Simulation summary

Calculations on the (10-10) surface of V2AlC MAX phase (P63/mmc) with r2SCAN yield a vacuum work function of 4.31 eV.
Calculations on interstitial Mg in ZnCaSi₃O₈ (P1̄, No. 2) with the study of a defect (r²SCAN, against HSE06's band edges) yield a ΔEf of the defect at midgap under optimal growth conditions for its formation of 2.08 eV and an interstitial formation energy at mid-gap (elemental reference) of -1.03 eV.
Calculations on In₂Pd₃Ba (P6/mmm, No. 191) with r2SCAN yield an atomic volume of 22.0 Å³/atom.
Calculations on Cu₃La₃Sb₄ (I4̄3d, No. 220) with r2SCAN yield a formation energy per atom of -0.95 eV atom⁻¹.
With the study of adsorption in HSE06 (starting from r²SCAN's structures), we obtain for the (0001) surface plane of Y₆TeO₁₂ (R3̄, No. 148) an E_ads(H) from HSE06 of 0.32 eV.
Calculations on the (010) surface plane of Al₃AsTe₃ (Cm, No. 8) with the study of adsorption in HSE06 (starting from r²SCAN+rVV10's structures) (remark: at this coverage) yield an E_ads(H) from HSE06 of 0.63 eV.
Calculations on Ga₂Sc₅Sb₂ (Cmce, No. 64) with r2SCAN yield a mean formation energy of a set of vacancies of 1.90 eV.
Calculations on MgCoAl4 (Pmma) with r2SCAN yield an atomic volume of 16.0 Å³/atom.
With r²SCAN+rVV10, we obtain for CdAg₂SiSe₄ (I4̄2m, No. 121) a net magnetic moment μ of 0.00 Bohr magnetons per atom.
With rev-vdW-DF2, we obtain for LaTe₃ (Cmcm, No. 63) a formation energy per atom of -1.10 eV atom⁻¹.
With RPBE, we obtain for Ni₂LaGeSb (P4/nmm, No. 129) a ΔE_ads(CH₃) at the RPBE level of 0.80 eV.
Calculations on the (100) surface plane of MnZnGeO₄ (Pnma, No. 62) with r²SCAN+U+rVV10 (remark: about 1.2 eV more on a face of like energy) yield a χ (semilocal DFT) of 2.93 eV and an IE (semilocal DFT) of 4.60 eV.